Calculated properties

compound	space group	system	functional	remark	directionally averaged hole effective mass (harmonic mean) [m_e]
BaZrSn2O7	C2	-	PBEsol	doubtful: two programs disagree under PBEsol	2.611
Sn2SeTe	-	atomically thin sheet, in-plane strain: +2%, biaxial	LDA	-	0.323